DFT results

Task: estimate the r²SCAN+rVV10 result for C22H26CdCl2N6O12 (space group P-1).
Answer: mean electron effective mass 19.00 m_e